Computed values

Ag₄Pt₂GaGe (space group P6̄m2) was studied in BLYP, where its density of states N(E) averaged over approximately EF ± 0.2 eV equals 0.421 states/eV per atom.
K₂BaSrI₆ (space group R3) (-1.5% (0001) biaxial strain, out-of-plane dimension fixed) was studied in GGA-PBEsol, where its calculated band gap Eg equals 4.15 eV.